DFT results

baddeleyite-type HfO2, Au(Hf), charge -2, spin 1/2, about C1 symmetry, nucleus: Hf with 7 O at 1.99 to 2.27 Å, 3.66 Å from the atom with the most spin by DD-PBE0 on HSE06 geometries (remark: hardly checked against measurements for such a metal; the isotropic part lacks core polarization) -> isotropic ¹⁷⁷Hf hyperfine coupling a 8.84 MHz, axial ¹⁷⁷Hf hyperfine coupling b (A∥ = a + 2b) 0.75 MHz